[r²SCAN] tetragonal Ca6LaTe8 (I4/mmm, No. 139): unit-cell parameter a = 9.021 angstrom, lattice constant c = 12.76 angstrom
[r²SCAN] tetragonal Ba2Ag4SnAs3 (P-4m2, No. 115): unit-cell parameter a = 4.595 angstrom, lattice constant c = 11.48 angstrom, calculated density = 7.191 g/cm^3, ⟨d_NN⟩ = 2.849 angstrom, Sn–neighbour distance averaged over the 4 closest atoms = 2.809 angstrom
[HSE06] triclinic K2WO3S (P-1, No. 2), substitutional niobium on the tungsten site, 1 in 4: unit-cell parameter a = 13.15 angstrom, b lattice parameter = 6.208 angstrom, lattice constant c = 7.736 angstrom, average distance from the dopant site to its 3 nearest neighbors = 1.801 angstrom, lattice volume change on a per-atom basis = -0.044 %
[r²SCAN] monoclinic Zr2TiMoC4 (C2/m, No. 12): unit-cell parameter a = 10.60 angstrom, b lattice parameter = 3.194 angstrom, lattice constant c = 5.532 angstrom